MgPdPt2N3F3 [Pm] by LDA → average DOS within approximately ±0.4 eV of the Fermi level 0.369 states/eV per atom
ordered Ta0.5Nb0.5C [P3m1], neutral antisite Ta on the Nb sublattice, 36 atoms/cell by PBEsol → average DOS within approximately ±0.4 eV of the Fermi level 0.744 states/eV per atom